Calculated properties

brucite-type manganese hydroxide by r²SCAN+U+rVV10 -> net magnetization 0.00 μ_B/atom
ordered HgTe₀.₇₅S₀.₂₅ (space group P-4m2) by r²SCAN+rVV10 -> net magnetization 0.00 μ_B/atom
Li₂Mg₂Hf₃N₆ (space group P3m1) by r²SCAN -> net magnetization 0.00 μ_B/atom
Ba₈GdZrTi₅TaO₂₄ (space group Cm) by r²SCAN (remark: the magnetic order is undecided) -> net magnetization 0.17 μ_B/atom
CuAl2SnSiAs5 (space group P1) by r²SCAN -> net magnetization 0.00 μ_B/atom
Cs₆OTe (space group P2₁/m) by r²SCAN+rVV10 (remark: the magnetic order is undecided) -> net magnetization 0.09 μ_B/atom
In₆W₄Se₁₇ (space group P312) by r²SCAN -> net magnetization 0.00 μ_B/atom
TlZr4Te5 (space group P-6m2) by r²SCAN -> net magnetization 0.00 μ_B/atom
Co₁₅Ni₃Pb (space group P-3) by r²SCAN (remark: the magnetic order is undecided) -> net magnetization 1.55 μ_B/atom
KBaO(OH) (space group Cmcm) by r²SCAN+rVV10 -> net magnetization 0.00 μ_B/atom
LaCl₂F (space group I4/m) by r²SCAN+rVV10 -> net magnetization 0.00 μ_B/atom
BaLa₄Dy₄Ru₆ (space group P4/mmm) by r²SCAN (remark: 4f moments left out; the magnetic order is undecided) -> net magnetization 0.00 μ_B/atom